DFT results

According to GFN1-xTB (tight binding), PbGe11 (space group #156) has a DOS within ~0.4 eV of EF of 0.130 states/eV per atom. According to HSE06, a neutral Se vacancy in Sn2S3Se (space group Imm2) (24-atom cell) has a computed width of the largest electronic gap close to EF of 1.031 eV and a computed gap between the highest occupied and lowest unoccupied levels of 1.031 eV. At the rev-vdW-DF2 level, the (001) surface plane of AuSn2 (space group #139) (6.5 Å slab) shows a surface energy γ of 0.4 J/m². At the PET-MAD-S 1.6 (machine-learned potential) level, the (110) surface of chalcopyrite CuInSe2 (space group I-42d) (6.1 Å film) shows a surface energy γ of 0.4 J/m².